Calculated properties

| formula | symmetry | case | functional | remark | result |
|---|---|---|---|---|---|
| near-interface regular Si-Si bond in Si4O5N2 on Si(001) | - | 1.0 Å into the Si from interface 1, total charge 0, reaction: Si-Si + H2 → Si-H + H-Si | r2SCAN | one path at one site in one model; not checked against measurements | ΔE‡ (forward) 2.12 eV; reverse activation energy 1.66 eV; reaction energy, ΔE 0.46 eV |
| elementary step BHOC(CH3)(CHC(CH3)(O))* → BOC(CH3)(CHC(CH3)(O))* + H* over the Ir(111) slab | - | - | rev-vdW-DF2 | this method missed its lab check; no saddle, as the path falls straight to the products | ΔE_max of the proposed path vs. adsorbed reactant 0.14 eV |
| the gas-phase reaction [Mg(Me-amd)2]2 → 2 Mg(Me-amd)2 | - | Me-amd: N,N'-dimethylacetamidinato | r²SCAN-D4//PBE0-D3(BJ) | not checked against measurements | dissociation enthalpy at 298 K 128.5 kJ/mol |
| theta-alumina | C2/m | Mg-H pair (Mg_{Al}–H_{i}), most stable geometry for each charge state | HSEsol | the pair may not be bound; not checked against measurements | (−2/0) defect level above the top of the valence band 5.04 eV; shift per unit pressure of the (0/-2) defect level measured from the valence band edge, ET − EV 15 meV/GPa; ∂(E_CBM − ε(0/-2))/∂P 30 meV/GPa |
| the gas-phase reaction cyclo[C(CH3)(SiCl3)CHCHCHCH] → cyclo[C(CH2)CHCHCHCH] + SiHCl3 | - | - | RPBE//PBE0-D3(BJ) | the same calculation in ωB97M-V missed its lab check on main-group barriers | ΔH‡(298 K), single step 295.2 kJ/mol |
| In-Ga-Zn oxide (amorphous, 1:2:1 metal atomic ratio) | - | O atom (bonded to 3 In and 1 Ga; 2.86 Å from the defect) at an O vacancy holding one H (charge -1; as H on metal; the missing O was bonded to 3 Ga; nearest metals In at 1.6 Å, Zn at 1.7 Å, In at 2.6 Å, Ga at 2.7 Å and Zn at 3.9 Å) | r2SCAN | such values missed their lab check; a learned potential made the glass; metals trap two of the electrons, and in HSE06 such forms are almost never as stable as charge +1; the sign means little, as η is near 1 | electric quadrupole coupling constant C_Q of the O-17 nucleus -2.48 MHz; ηQ 0.99 |
| gas-phase dissociative electron attachment e⁻ + In(MeCp)Me2 → In(MeCp)Me⁻ (rearranged) + CH3 | - | - | PBE0-D3(BJ)//ωB97X-D3(BJ) | not checked against measurements | Eth (thermochemical, 0 K) 0.75 eV |
| single Y atom on unsupported graphene with a six-carbon pore, one hexagon in size, whose 6 pore-edge atoms are substituted by O | - | at its adsorption site | r²SCAN+rVV10 | this method missed its lab check | out-of-plane distance from the centre plane of the sheet 0.00 angstrom |
| [1-210](30-34) STGB of hcp Re | - | - | PBEsol | the same calculation in r2SCAN missed its lab check; may depend on the cell's size | interfacial energy of the grain boundary 1.558 J/m^2 |
| diamond cubic silicon | Fd-3m | Sn-C pair (Sn_{Si}–C_{i}), charge +1, spin 1/2, about Cs symmetry, nucleus: Sn with 4 Si at 2.55 to 2.70 Å, part of the defect, 3.88 Å from the atom with the most spin | HSE06 | sensitive to the k-mesh; the isotropic part lacks core polarization | isotropic ¹¹⁹Sn hyperfine coupling constant A_iso 9.36 MHz; axial component b of the tin-119 hyperfine tensor (A∥ = A_iso + 2b) -1.43 MHz |
| gaseous SiH(OEt)2 | - | name: diethoxohydridosilicon | binary-encounter-Bethe (BEB) theory on Hartree-Fock orbitals with an ωB97M-V threshold | not checked against measurements | total electron-impact ionization cross section at 8 eV 0.0900 Å²; total electron-impact ionization cross section at 10 eV 0.405 Å²; total electron-impact ionization cross section at 12 eV 0.678 Å²; total electron-impact ionization cross section at 15 eV 1.75 Å²; total electron-impact ionization cross section at 20 eV 5.06 Å²; total electron-impact ionization cross section at 30 eV 10.5 Å² |
| cubic ruthenium aluminide | Pm-3m | [1-11]-oriented step edge on the (110) face, one atomic layer in height, derived from (6 5 -1) without reconstruction, steps separated by terraces of width 13.4 Å | PBEsol | such dipoles came out smaller than the few measured ones | step-induced dipole moment μ per edge repeat (μ > 0 lowers the work function) 0.084 D |
| clean Cu(111) | - | HfCl4 adsorbed on a full inhibitor layer of butyl(dimethylamino)dimethylsilane (bound by SiMe2(nBu)(NMe2) → SiC8H20N* + ½ H2; 1.3 per nm²), supercell area of 1.48 nm² | r²SCAN+rVV10 | not checked against measurements; it binds more strongly between the inhibitors | molecular adsorption energy, E(surface + molecule) − E(surface) − E(molecule) -0.56 eV |
| V_O filled by one H in amorphous Ga-Zn-O, Ga:Zn = 1:5 | - | average, 3 sites, each with 2 Ga + 1 Zn around it | HSE06 | a learned potential made the glass; not checked against measurements | insertion energy per H into the vacancy from H2 gas, empty charge state 0, filled charge state +1, EF = CBM (negative means favourable) -0.31 eV; insertion energy per H into the vacancy from H2 gas, empty charge state +2, filled charge state +1, EF = CBM (negative means favourable) -1.39 eV |
| the gas-phase dissociation GeMe(OH)2⁻ → Ge(OH)2⁻ + CH3 | - | - | ωB97M-V//ωB97X-D3(BJ) | not checked against measurements | energy change on dissociation at 0 K 2.78 eV |
| o-hafnium oxide | Pca21 | Ru interstitial defect, best-case growth conditions for incorporation, μ_Ru = 0 eV with the elemental standard state as zero | r²SCAN with HSE06 band edges | a lower state may be missing; an unsure finite-size correction; not checked against measurements | E_form at the VBM (q = +5) -4.09 eV; E_form at the VBM (q = +4) -3.53 eV |
| W(CH3)Cl4(a) → WCl4(a) + CH3(a) on the tungsten (110) surface | - | - | optB88-vdW//rev-vdW-DF2 | this method puts whole depositions too far uphill | energy change of the surface reaction, each species adsorbed on its own -0.50 eV |
| gaseous MgHEt | - | name: ethylhydridomagnesium | CCSD(T)//ωB97X-D3(BJ) | not checked against measurements; the ion is at best metastable | electron affinity E(optimized neutral) − E(optimized anion) 0.12 eV; anion vertical detachment energy 0.54 eV |
| tetragonal tantalum arsenide | I41md | suspended 0.8 nm diameter [100]-oriented nanowire, longitudinal transport at 300 K, one 10-atom Ta5As5 unit per period | r2SCAN | not checked against measurements | ballistic conductance at -0.2 eV relative to the Fermi level 2.10 G₀; ballistic conductance at -0.1 eV relative to the Fermi level 2.00 G₀; ballistic conductance at +0.1 eV relative to the Fermi level 3.02 G₀; ballistic conductance at +0.2 eV relative to the Fermi level 3.95 G₀ |
| CNH(ads) on CoSi(100) with Co/Si termination | - | - | rev-vdW-DF2 | - | net Bader charge of the adsorbate -0.16 e; work-function difference between the surface with and without the adsorbate, one adsorbate per 1.17 nm² -0.48 eV; highest adsorbate normal-mode frequency (harmonic approximation) 3623 cm-1 |
| gaseous ZrF2Cl2 | - | name: dichlorodifluorozirconium | binary-encounter-Bethe (BEB) theory on Hartree-Fock orbitals with an ωB97M-V threshold | not checked against measurements; Hartree-Fock's electronic state may differ from DFT's | maximum total electron ionization cross section σ_max 10.7 Å²; electron ionization (EI) cross-section peak energy 87 eV |
| the reaction MoOCl3* + AlH2* → AlH2Cl* + MoOCl2* on Mo(110) | - | - | harmonic transition-state theory on optB88-vdW//rev-vdW-DF2 | the same calculation in rev-vdW-DF2 missed its lab check on barriers; only an estimate, as no saddle converged; further bonds break past the saddle | log10 k_fwd (s⁻¹ per site, unit coverages) at 200 °C 0.9; log10 k_fwd (s⁻¹ per site, unit coverages) at 300 °C 2.9; log10 k_fwd (s⁻¹ per site, unit coverages) at 400 °C 4.3; lg(k_rev/s⁻¹) at 300 °C, site-normalised, unit coverages 1.1 |
| NH3 adsorbed on β-Si3N4(10-10) with 4.5 NH2 and 4.5 NH per nm² | - | coverage 0.76 per nm², intact | RPA@PBEsol//r²SCAN+rVV10 | not checked against measurements | adsorption energy E_ads (negative = exothermic) -0.28 eV |
| clean Rh(111) | - | C atom (in C2H6N; bonded to 3 H and N; one of 2 alike) of the adsorbed product of the step Hf(NMe2)4 → Hf(NMe2)3* + NMe2*, surface coverage 1.01 nm⁻² | r²SCAN ΔSCF on r²SCAN+rVV10 geometries | its lab check passed, but had no case like this; the product may have lower forms | EB(C 1s) (EF = 0, calibrated to one experimental line) 285.17 eV |
| gaseous Te(SiH3)2 | - | name: bis(silyl)tellurium | CCSD(T)//ωB97X-D3(BJ) | not checked against measurements | ionization energy without geometry relaxation 8.55 eV; adiabatic ionization potential 8.24 eV; electron affinity E(optimized neutral) − E(optimized anion) 0.26 eV; anion vertical detachment energy 1.66 eV |
| tetragonal PdTl2 | I4/mcm | r2SCAN lattice parameters and atomic positions | PBEsol + Boltzmann transport with a constant mean free path | not checked against measurements | relative resistivity change in a transverse magnetic field (orbital effect, averaged over three axes, B times mean free path of 100 T nm) 3.0 %; relative resistivity change in a transverse magnetic field (orbital effect, averaged over three axes, B times mean free path of 1000 T nm) 86 %; ordinary (orbital) longitudinal magnetoresistance averaged over three axes at a field–mean-free-path product of 100 T nm 1.4 %; ordinary (orbital) longitudinal magnetoresistance averaged over three axes at a field–mean-free-path product of 1000 T nm 27 % |
| the reaction Ni(CH2CHCH2)(Cp)* → Ni(cyclo[CCHCHCHCH])(CH2CHCH2)* + H* on Al/Ni-terminated NiAl(110) | - | - | RPBE//rev-vdW-DF2 | the reactant is unbound in this method, so this means little | barrier height from the adsorbed reactant to the transition state 1.32 eV |
| surface decomposition of SiCl3OCH3* to SiCl2OCH3* + Cl* on the Si termination of NbSi2(10-12) | - | - | harmonic transition-state theory on r²SCAN+rVV10//rev-vdW-DF2 | the same calculation in rev-vdW-DF2 missed its lab check on barriers; DFT didn't follow the whole path | log10 kf(200 °C) in s⁻¹ 5.6; log10 kf(300 °C) in s⁻¹ 6.5; log10 kf(400 °C) in s⁻¹ 7.2; lg(k_rev/s⁻¹) at 300 °C, site-normalised, unit coverages -5.7; log10 γ at 300 °C, γ = reaction probability per gas-surface collision -6.4 |
| orthorhombic lanthanum tritelluride | Cmcm | r²SCAN meta-GGA geometry, axes labelled b, c, a from longest to shortest | r²SCAN + SOC + Boltzmann transport with a constant mean free path | the same calculation in r2SCAN missed its lab check; without dispersion, so weakly bound layers or chains may lie too far apart; may not be converged; so anisotropic that a polycrystal's value can lie far from the mean; numerically unsure, as it hardly conducts in one direction | apparent carrier concentration from the magnitude of the mean Hall coefficient at 295 K 0.836 ×10²² cm⁻³ |
| gas-phase dissociative ionization e⁻ + GeCl2(OMe2) → GeCl2⁺ + Me2O + 2 e⁻ | - | - | ωB97M-V//ωB97X-D3(BJ) | not checked against measurements | Eth (thermochemical, 0 K) 10.81 eV |
| SiO2(101) surface (α-cristobalite) bearing 4.9 OH/nm² as single silanols | - | reaction O-HfCl3* + H2O → O-HfCl2(OH)* + HCl (co-reactant's ligand exchange; following O-H* + HfCl4 → O-HfCl3* + HCl; the grafted Hf is bonded to one O and one OH of the surface), surface supercell of 1.63 nm² | rev-vdW-DF2//r²SCAN+rVV10 | r2SCAN+rVV10 missed its lab check on barriers | Ea (relative to the adsorbed state) 0.95 eV; ETS relative to separated reactants 0.02 eV; reverse barrier height with respect to the products in their adsorbed state 0.00 eV; overall barrier height, largest energy difference between any state and a later, higher one, counting desorption 1.16 eV |
| low-density amorphous InGaZnO4 (5.53 g/cm³) | - | In atom (with a share of the trapped electrons; neighbours O at 2.08, 2.09 and 2.18 Å; nearest metal Ga at 2.60 Å; 2.91 Å from the defect) at interstitial H (charge -1; as a hydroxyl; nearest metals Zn at 2.3 Å, In at 2.6 Å, Zn at 2.9 Å, In at 2.9 Å and Ga at 2.9 Å) | r2SCAN | a learned potential made the glass; metals trap two of the electrons, and in HSE06 such forms are almost never as stable as charge +1 | gain ΔNs in sphere-integrated s-state occupation, referenced to the same atom in the defect-free system 0.17 |